* LaYIrPd (F-43m): r2SCAN La 5d partial density of states at the Fermi level per eV per La atom 0.58, La 4f partial density of states at the Fermi level per eV per La atom 0.065, Y 4d partial density of states at the Fermi level per eV per Y atom 0.43, Ir 5d partial density of states at the Fermi level per eV per Ir atom 0.44, Pd 4d partial density of states at the Fermi level per eV per Pd atom 0.16
* CaYNi10 (Pmmm): r2SCAN Ca 3d partial density of states at the Fermi level per eV per Ca atom 0.15, Y 4d partial density of states at the Fermi level per eV per Y atom 0.25, Ni 3d partial density of states at the Fermi level per eV per Ni atom 0.74
* Ba3Zn9Ga2 (Immm): r2SCAN Ba 5d partial density of states at the Fermi level per eV per Ba atom 1.08, Zn 3d partial density of states at the Fermi level per eV per Zn atom 0.008, Ga 4s partial density of states at the Fermi level per eV per Ga atom 0.032, Ga 4p partial density of states at the Fermi level per eV per Ga atom 0.55
* Ca2Pt3AuAl4 (P-4m2): r2SCAN Ca 3d partial density of states at the Fermi level per eV per Ca atom 0.46, Pt 5d partial density of states at the Fermi level per eV per Pt atom 0.26, Au 5d partial density of states at the Fermi level per eV per Au atom 0.11, Al 3p partial density of states at the Fermi level per eV per Al atom 0.54
* NaEuGa4 (P-6m2): r2SCAN Eu 5d partial density of states at the Fermi level per eV per Eu atom 0.48, Eu 4f partial density of states at the Fermi level per eV per Eu atom 1.24, Ga 4s partial density of states at the Fermi level per eV per Ga atom 0.018, Ga 4p partial density of states at the Fermi level per eV per Ga atom 0.35
* CrFeCoGe (Imm2): r2SCAN Cr 3d partial density of states at the Fermi level per eV per Cr atom 0.58, Fe 3d partial density of states at the Fermi level per eV per Fe atom 0.43, Co 3d partial density of states at the Fermi level per eV per Co atom 0.34, Ge 4s partial density of states at the Fermi level per eV per Ge atom 0.014, Ge 4p partial density of states at the Fermi level per eV per Ge atom 0.096
* HfNi2As (P63/mmc): r2SCAN Hf 5d partial density of states at the Fermi level per eV per Hf atom 0.66, Ni 3d partial density of states at the Fermi level per eV per Ni atom 0.74, As 4s partial density of states at the Fermi level per eV per As atom 0.025, As 4p partial density of states at the Fermi level per eV per As atom 0.39
* NiIr3 (R-3m): r2SCAN Ni 3d partial density of states at the Fermi level per eV per Ni atom 1.25, Ir 5d partial density of states at the Fermi level per eV per Ir atom 0.83
* Y4Mg3Pt2 (P2/m): r2SCAN Y 4d partial density of states at the Fermi level per eV per Y atom 0.99, Pt 5d partial density of states at the Fermi level per eV per Pt atom 0.11
* RhPdPtSn (Pmmm): r2SCAN Rh 4d partial density of states at the Fermi level per eV per Rh atom 1.58, Pd 4d partial density of states at the Fermi level per eV per Pd atom 0.87, Pt 5d partial density of states at the Fermi level per eV per Pt atom 0.87, Sn 5s partial density of states at the Fermi level per eV per Sn atom 0.16, Sn 5p partial density of states at the Fermi level per eV per Sn atom 0.098
* FeCo2Zn (P4/mmm): r2SCAN Fe 3d partial density of states at the Fermi level per eV per Fe atom 0.12, Co 3d partial density of states at the Fermi level per eV per Co atom 0.54, Zn 3d partial density of states at the Fermi level per eV per Zn atom 0.020
* ZrRuRhIn (F-43m): r2SCAN Zr 4d partial density of states at the Fermi level per eV per Zr atom 0.066, Ru 4d partial density of states at the Fermi level per eV per Ru atom 0.15, Rh 4d partial density of states at the Fermi level per eV per Rh atom 0.11, In 5s partial density of states at the Fermi level per eV per In atom 0.00, In 5p partial density of states at the Fermi level per eV per In atom 0.030
* ScAg2Zn2 (Cm): r2SCAN Sc 3d partial density of states at the Fermi level per eV per Sc atom 0.79, Ag 4d partial density of states at the Fermi level per eV per Ag atom 0.036, Zn 3d partial density of states at the Fermi level per eV per Zn atom 0.005
* tsumoite (bismuth monotelluride): r2SCAN+rVV10 Bi 6s partial density of states at the Fermi level per eV per Bi atom 0.001, Bi 6p partial density of states at the Fermi level per eV per Bi atom 0.029, Te 5s partial density of states at the Fermi level per eV per Te atom 0.004, Te 5p partial density of states at the Fermi level per eV per Te atom 0.006
* La2Pd4InSi3 (P-4m2): r2SCAN La 5d partial density of states at the Fermi level per eV per La atom 0.81, La 4f partial density of states at the Fermi level per eV per La atom 0.079, Pd 4d partial density of states at the Fermi level per eV per Pd atom 0.28, In 5s partial density of states at the Fermi level per eV per In atom 0.042, In 5p partial density of states at the Fermi level per eV per In atom 0.50, Si 3p partial density of states at the Fermi level per eV per Si atom 0.52
* Y3Mg3Zn8 (Immm): r2SCAN Y 4d partial density of states at the Fermi level per eV per Y atom 1.28, Zn 3d partial density of states at the Fermi level per eV per Zn atom 0.009